First-principles data

Q: What does GGA-PBEsol give for a (11-20)-oriented surface of RbLi₂BiCl₆ (No. 148) (6.6 Å thick film) (remark: doubtful: the cells may differ in a second way, such as a distortion that only some of them made, so their differences needn't come from the stated change)?
A: The calculated VBM–CBM gap is 3.60 eV.

Task: estimate the GGA-PBEsol result for the (100) surface of CaScPt2Al (I-4m2) (12.5 Å film).
Answer: calculated VBM–CBM gap 0.00 eV